DFT results

rev-vdW-DF2//r2SCAN+rVV10 gives the reaction O-H* + MoO2Cl2 → O-MoO2Cl* + HCl at a full inhibitor layer of pinacolborane (bound by HBpin + H* → BC6H12O2* + H2; 2.8 per nm²), less one molecule per cell, on a-SiO2 slab with 4.1 surface OH per nm² (supercell area of 1.45 nm²) (remark: not checked against measurements; one patch of a glass that a learned potential made; the slab has a lower form) an energy of the transition state with respect to the separated reactants of 0.20 eV, an activation barrier from the adsorbed state of 0.70 eV, a reaction energy from the separated reactants to the adsorbed products of -0.08 eV and a ΔE_r for non-interacting reactants going to non-interacting products of 0.29 eV.